Computed values

Within r2SCAN with a full core hole, an O atom (neighbours Zn at 2.03 Å (which has 4 O), Zn at 2.03 Å (4 O), In at 2.12 Å (5 O), In at 2.21 Å (5 O)) in In-Zn-O in the amorphous phase (In:Zn at. ratio 1:1) (defect-free, melt-quenched sample 7, broadened by 1 eV, energy scale aligned to the experimental peak of ZnO) (remark: such values missed their lab check; a learned potential made the glass) is found to have an O K-edge absorption onset at a cross section of 0.25 Mb of 531.37 eV, an E_centroid (O K-edge XAS, 528–548 eV) of 538.34 eV, a position of the 1st of 4 absorption peaks at the O K edge of 532.4 eV, a photon energy of O K-edge absorption peak 2 of 4 of 534.8 eV, an energy of the 3rd of 4 peaks in the O K-edge XAS spectrum of 538.1 eV and an O K-edge XANES peak energy (peak 4 of 4) of 543.3 eV. An O atom (neighbours Ga at 1.87 Å (which has 4 O), Zn at 1.93 Å (4 O), In at 2.23 Å (6 O); 1.43 Å from the defect) at an O vacancy (charge +2; the missing O was bonded to 2 Ga and 1 Zn; nearest metals Zn at 2.0 Å, Ga at 2.3 Å, Ga at 2.6 Å, In at 3.0 Å and Ga at 3.7 Å) in amorphous In-Ga-Zn oxide (In:Ga:Zn = 1:4:1) (1 eV broadening, energy scale calibrated to ZnO's measured peak) was studied in LAK with a full core hole on r2SCAN geometries (remark: such values missed their lab check; a learned potential made the glass; includes a lasting rearrangement of the glass), where its O K-edge absorption onset at a cross section of 0.25 Mb equals 531.82 eV, its E_centroid (O K-edge XAS, 528–548 eV) equals 537.96 eV, its position of the 1st of 3 absorption peaks at the O K edge equals 534.8 eV, its photon energy of O K-edge absorption peak 2 of 3 equals 537.1 eV and its energy of the 3rd of 3 peaks in the O K-edge XAS spectrum equals 545.3 eV. An O atom (neighbours Ga at 1.82 Å (which has 4 O), Ga at 1.88 Å (4 O), In at 2.28 Å (6 O); 2.59 Å from the defect) at an O vacancy (charge 0; the missing O was bonded to 2 In and 1 Ga; nearest metals In at 1.7 Å, In at 2.1 Å, Ga at 2.4 Å, Ga at 3.1 Å and Ga at 3.4 Å) in InGaZnO4 (amorphous, quench rate = 270 K/ps) (1 eV smearing, energy calibration from the experimental ZnO peak position) was studied in LAK with a full core hole on r2SCAN geometries (remark: such values missed their lab check; a learned potential made the glass; the structure isn't a minimum in HSE06), where its O K-edge absorption onset at a cross section of 0.25 Mb equals 532.22 eV, its E_centroid (O K-edge XAS, 528–548 eV) equals 538.27 eV, its position of the 1st of 3 absorption peaks at the O K edge equals 534.5 eV, its photon energy of O K-edge absorption peak 2 of 3 equals 539.4 eV and its energy of the 3rd of 3 peaks in the O K-edge XAS spectrum equals 546.3 eV. An O atom (neighbours Ga at 1.88 Å (which has 5 O), Zn at 1.98 Å (6 O), Ga at 1.99 Å (5 O), Zn at 2.13 Å (5 O)) in Ga-Zn-O in the amorphous phase (Ga:Zn at. ratio 2:1) (defect-free, melt-quenched sample 3, broadened by 1 eV, energy scale aligned to the experimental peak of ZnO) was studied in LAK with a full core hole on r2SCAN geometries (remark: such values missed their lab check; a learned potential made the glass), where its O K-edge absorption onset at a cross section of 0.25 Mb equals 532.35 eV, its E_centroid (O K-edge XAS, 528–548 eV) equals 539.05 eV, its position of the 1st of 3 absorption peaks at the O K edge equals 534.2 eV, its photon energy of O K-edge absorption peak 2 of 3 equals 541.7 eV and its energy of the 3rd of 3 peaks in the O K-edge XAS spectrum equals 546.7 eV. Within r2SCAN with a full core hole, an O atom (neighbours Zn at 2.08 Å (which has 5 O), In at 2.11 Å (6 O), In at 2.11 Å (5 O), In at 2.50 Å (6 O)) in In-Zn-O in the amorphous phase (In:Zn at. ratio 2:1) (defect-free, melt-quenched sample 5, broadened by 1 eV, energy scale aligned to the experimental peak of ZnO) (remark: such values missed their lab check; a learned potential made the glass) is found to have an O K-edge absorption onset at a cross section of 0.25 Mb of 531.68 eV, an E_centroid (O K-edge XAS, 528–548 eV) of 537.91 eV, a position of the 1st of 3 absorption peaks at the O K edge of 533.9 eV, a photon energy of O K-edge absorption peak 2 of 3 of 536.9 eV and an energy of the 3rd of 3 peaks in the O K-edge XAS spectrum of 539.6 eV. An O atom (of a hydroxyl; neighbours Zn at 1.98 Å (which has 4 O), Zn at 2.02 Å (4 O), Zn at 2.03 Å (4 O); H at 1.008 Å; 1.01 Å from the defect) at interstitial H (charge +1; as a hydroxyl; nearest metals Zn at 2.4 Å, Zn at 2.5 Å, Zn at 2.5 Å, Zn at 2.6 Å and Zn at 2.6 Å) in Ga-Zn-O in the amorphous phase (Ga:Zn at. ratio 1:5) (1 eV smearing, energy calibration from the experimental ZnO peak position) was studied in r2SCAN with a full core hole (remark: such values missed their lab check; a learned potential made the glass), where its O K-edge absorption onset at a cross section of 0.25 Mb equals 533.63 eV, its E_centroid (O K-edge XAS, 528–548 eV) equals 539.77 eV, its position of the 1st of 2 absorption peaks at the O K edge equals 536.3 eV and its photon energy of O K-edge absorption peak 2 of 2 equals 539.3 eV. An O atom (neighbours Zn at 1.95 Å (which has 4 O), In at 2.06 Å (5 O), In at 2.13 Å (6 O)) in In-Zn-O in the amorphous phase (In:Zn at. ratio 5:1) (defect-free, melt-quenched sample 2, broadened by 1 eV, energy scale aligned to the experimental peak of ZnO) was studied in LAK with a full core hole on r2SCAN geometries (remark: such values missed their lab check; a learned potential made the glass), where its O K-edge absorption onset at a cross section of 0.25 Mb equals 531.00 eV, its E_centroid (O K-edge XAS, 528–548 eV) equals 538.49 eV, its position of the 1st of 3 absorption peaks at the O K edge equals 532.4 eV, its photon energy of O K-edge absorption peak 2 of 3 equals 534.5 eV and its energy of the 3rd of 3 peaks in the O K-edge XAS spectrum equals 538.1 eV. An O atom (neighbours Ga at 1.81 Å (which has 4 O), Zn at 1.90 Å (4 O), Zn at 1.99 Å (4 O)) in Ga-Zn-O in the amorphous phase (Ga:Zn at. ratio 1:1) (defect-free, melt-quenched sample 6, broadened by 1 eV, energy scale aligned to the experimental peak of ZnO) was studied in r2SCAN with a full core hole (remark: such values missed their lab check; a learned potential made the glass), where its O K-edge absorption onset at a cross section of 0.25 Mb equals 532.32 eV, its E_centroid (O K-edge XAS, 528–548 eV) equals 538.59 eV, its position of the 1st of 2 absorption peaks at the O K edge equals 535.3 eV and its photon energy of O K-edge absorption peak 2 of 2 equals 545.6 eV. An O atom (of a hydroxyl; neighbours Ga at 1.90 Å (which has 4 O), Ga at 2.06 Å (5 O); H at 0.977 Å; 0.98 Å from the defect) at interstitial H (charge +1; as a hydroxyl; nearest metals Ga at 2.4 Å, Ga at 2.6 Å, Ga at 2.9 Å, Ga at 2.9 Å and In at 3.1 Å) in In-Ga-O in the amorphous phase (In:Ga at. ratio 1:5) (1 eV smearing, energy calibration from the experimental ZnO peak position) was studied in r2SCAN with a full core hole (remark: such values missed their lab check; a learned potential made the glass; includes a lasting rearrangement of the glass), where its O K-edge absorption onset at a cross section of 0.25 Mb equals 534.22 eV, its E_centroid (O K-edge XAS, 528–548 eV) equals 539.46 eV and its energy position E_max of the only O K-edge XAS maximum equals 537.2 eV. An O atom (of a hydroxyl; neighbours Zn at 2.10 Å (which has 4 O), In at 2.24 Å (6 O), In at 2.30 Å (6 O); H at 0.984 Å; 0.98 Å from the defect) at interstitial H (charge +1; as a hydroxyl; nearest metals Zn at 2.4 Å, Zn at 2.4 Å, In at 2.5 Å, In at 2.6 Å and In at 2.7 Å) in amorphous InGaZnO_x (In/Ga/Zn molar ratio 2/1/3) (1 eV smearing, energy calibration from the experimental ZnO peak position) was studied in r2SCAN with a full core hole (remark: such values missed their lab check; a learned potential made the glass), where its O K-edge absorption onset at a cross section of 0.25 Mb equals 533.55 eV, its E_centroid (O K-edge XAS, 528–548 eV) equals 539.18 eV, its position of the 1st of 2 absorption peaks at the O K edge equals 536.6 eV and its photon energy of O K-edge absorption peak 2 of 2 equals 538.0 eV. Within r2SCAN with a full core hole, the mean spectrum of 8 random O atoms in In-Ga-O in the amorphous phase (In:Ga at. ratio 1:2) (defect-free, melt-quenched sample 8, broadened by 1 eV, energy scale aligned to the experimental peak of ZnO) (remark: such values missed their lab check; a learned potential made the glass) is found to have an O K-edge absorption onset at a cross section of 0.25 Mb of 532.47 eV, an E_centroid (O K-edge XAS, 528–548 eV) of 538.77 eV, a position of the 1st of 2 absorption peaks at the O K edge of 534.7 eV and a photon energy of O K-edge absorption peak 2 of 2 of 537.0 eV. Within r2SCAN with a full core hole, an O atom (neighbours Ga at 1.82 Å (which has 4 O), Ga at 1.85 Å (4 O), In at 2.30 Å (4 O); 3.62 Å from the defect) at an O vacancy (charge 0; the missing O was bonded to 1 In and 3 Ga; nearest metals Ga at 1.4 Å, In at 2.0 Å, Ga at 2.3 Å, Ga at 2.6 Å and Ga at 3.5 Å) in amorphous In-Ga-Zn oxide (In:Ga:Zn = 1:2:1) (1 eV broadening, energy scale calibrated to ZnO's measured peak) (remark: such values missed their lab check; a learned potential made the glass) is found to have an O K-edge absorption onset at a cross section of 0.25 Mb of 531.88 eV, an E_centroid (O K-edge XAS, 528–548 eV) of 538.64 eV, a position of the 1st of 3 absorption peaks at the O K edge of 533.2 eV, a photon energy of O K-edge absorption peak 2 of 3 of 536.4 eV and an energy of the 3rd of 3 peaks in the O K-edge XAS spectrum of 539.4 eV. Within r2SCAN with a full core hole, an O atom (neighbours Ga at 1.84 Å (which has 4 O), Ga at 1.90 Å (5 O), Ga at 2.01 Å (5 O)) in non-crystalline Ga2O3 (defect-free, melt-quenched sample 7, broadened by 1 eV, energy scale aligned to the experimental peak of ZnO) (remark: such values missed their lab check; a learned potential made the glass) is found to have an O K-edge absorption onset at a cross section of 0.25 Mb of 532.23 eV, an E_centroid (O K-edge XAS, 528–548 eV) of 539.11 eV, a position of the 1st of 4 absorption peaks at the O K edge of 533.6 eV, a photon energy of O K-edge absorption peak 2 of 4 of 536.9 eV, an energy of the 3rd of 4 peaks in the O K-edge XAS spectrum of 539.1 eV and an O K-edge XANES peak energy (peak 4 of 4) of 544.9 eV. An O atom (neighbours Ga at 1.88 Å (which has 6 O), In at 2.19 Å (6 O), In at 2.20 Å (6 O)) in amorphous InGaZnO_x (In/Ga/Zn molar ratio 3/2/1) (defect-free, melt-quenched sample 5, broadened by 1 eV, energy scale aligned to the experimental peak of ZnO) was studied in r2SCAN with a full core hole (remark: such values missed their lab check; a learned potential made the glass), where its O K-edge absorption onset at a cross section of 0.25 Mb equals 531.68 eV, its E_centroid (O K-edge XAS, 528–548 eV) equals 538.34 eV, its position of the 1st of 2 absorption peaks at the O K edge equals 533.7 eV and its photon energy of O K-edge absorption peak 2 of 2 equals 536.5 eV. An O atom (neighbours Zn at 1.90 Å (which has 4 O), In at 2.10 Å (5 O), In at 2.12 Å (6 O)) in In-Zn-O in the amorphous phase (In:Zn at. ratio 1:3) (defect-free, melt-quenched sample 5, broadened by 1 eV, energy scale aligned to the experimental peak of ZnO) was studied in LAK with a full core hole on r2SCAN geometries (remark: such values missed their lab check; a learned potential made the glass), where its O K-edge absorption onset at a cross section of 0.25 Mb equals 531.38 eV, its E_centroid (O K-edge XAS, 528–548 eV) equals 538.51 eV, its position of the 1st of 3 absorption peaks at the O K edge equals 533.8 eV, its photon energy of O K-edge absorption peak 2 of 3 equals 538.8 eV and its energy of the 3rd of 3 peaks in the O K-edge XAS spectrum equals 544.9 eV. Within LAK with a full core hole on r2SCAN geometries, an O atom (of a hydroxyl; neighbours Ga at 1.90 Å (which has 4 O), Ga at 1.90 Å (4 O); H at 0.969 Å; 0.97 Å from the defect) at interstitial H (charge +1; as a hydroxyl; nearest metals Ga at 2.5 Å, Ga at 2.5 Å, Ga at 2.8 Å, Zn at 3.1 Å and Zn at 3.3 Å) in Ga-Zn-O in the amorphous phase (Ga:Zn at. ratio 5:1) (1 eV smearing, energy calibration from the experimental ZnO peak position) (remark: such values missed their lab check; a learned potential made the glass) is found to have an O K-edge absorption onset at a cross section of 0.25 Mb of 534.63 eV, an E_centroid (O K-edge XAS, 528–548 eV) of 539.61 eV, a position of the 1st of 2 absorption peaks at the O K edge of 536.2 eV and a photon energy of O K-edge absorption peak 2 of 2 of 539.5 eV. Within LAK with a full core hole on r2SCAN geometries, an O atom (neighbours Ga at 1.88 Å (which has 4 O), In at 2.13 Å (5 O), In at 2.23 Å (5 O), In at 2.53 Å (6 O); 1.82 Å from the defect) at an O vacancy (charge +2; the missing O was bonded to 1 In and 2 Ga; nearest metals Ga at 2.1 Å, Ga at 2.2 Å, In at 2.3 Å, Ga at 3.2 Å and In at 3.5 Å) in In-Ga-O in the amorphous phase (In:Ga at. ratio 2:1) (1 eV smearing, energy calibration from the experimental ZnO peak position) (remark: such values missed their lab check; a learned potential made the glass) is found to have an O K-edge absorption onset at a cross section of 0.25 Mb of 531.95 eV, an E_centroid (O K-edge XAS, 528–548 eV) of 538.26 eV, a position of the 1st of 3 absorption peaks at the O K edge of 533.8 eV, a photon energy of O K-edge absorption peak 2 of 3 of 537.8 eV and an energy of the 3rd of 3 peaks in the O K-edge XAS spectrum of 542.5 eV. An O atom (neighbours In at 2.09 Å (which has 5 O), In at 2.10 Å (5 O), In at 2.13 Å (5 O), In at 2.26 Å (5 O); 2.72 Å from the defect) at an O vacancy (charge 0; the missing O was bonded to 3 In and 2 Zn; nearest metals In at 1.5 Å, In at 2.3 Å, In at 2.4 Å, Zn at 2.4 Å and Zn at 2.5 Å) in amorphous InGaZnO_x (In/Ga/Zn molar ratio 4/1/1) (1 eV smearing, energy calibration from the experimental ZnO peak position) was studied in r2SCAN with half a core hole (remark: such values missed their lab check; a learned potential made the glass), where its O K-edge absorption onset at a cross section of 0.25 Mb equals 531.64 eV, its E_centroid (O K-edge XAS, 528–548 eV) equals 538.53 eV, its position of the 1st of 3 absorption peaks at the O K edge equals 533.4 eV, its photon energy of O K-edge absorption peak 2 of 3 equals 539.9 eV and its energy of the 3rd of 3 peaks in the O K-edge XAS spectrum equals 546.2 eV. Within LAK with a full core hole on r2SCAN geometries, an O atom (neighbours Ga at 1.81 Å (which has 4 O), Zn at 1.92 Å (4 O), Zn at 1.97 Å (4 O)) in amorphous InGaZnO_x (In/Ga/Zn molar ratio 1/3/6) (defect-free, melt-quenched sample 8, broadened by 1 eV, energy scale aligned to the experimental peak of ZnO) (remark: such values missed their lab check; a learned potential made the glass) is found to have an O K-edge absorption onset at a cross section of 0.25 Mb of 532.33 eV, an E_centroid (O K-edge XAS, 528–548 eV) of 538.61 eV, a position of the 1st of 4 absorption peaks at the O K edge of 534.5 eV, a photon energy of O K-edge absorption peak 2 of 4 of 536.2 eV, an energy of the 3rd of 4 peaks in the O K-edge XAS spectrum of 541.3 eV and an O K-edge XANES peak energy (peak 4 of 4) of 546.6 eV.